DFT results

ilmenite-type NaMnCl₃(101̄1), 5.4 Å film / HSE06 / magnetic moment per atom: 1.00 Bohr magnetons per atom
Mg₂NiBr₆ (space group No. 12), isolated sheet, 1 layer / r²SCAN+rVV10 / magnetic moment per atom: 0.22 Bohr magnetons per atom
CrCoB (space group Fmmm) / LDA / magnetic moment per atom: 0.35 Bohr magnetons per atom
La₂Fe₃(101̄0) (space group No. 164), 3.5 Å film / MS-PBEl / magnetic moment per atom: 1.01 Bohr magnetons per atom